Calculations on RuNi5Co2Ge2Si6 (P1) with HISS (remark: doubtful: it includes the strain energy of another functional's geometry) yield an enthalpy of mixing ΔH_mix from the R3 end members CoNi3GeSi3 and CoRu3GeSi3 of 1.402 meV per atom.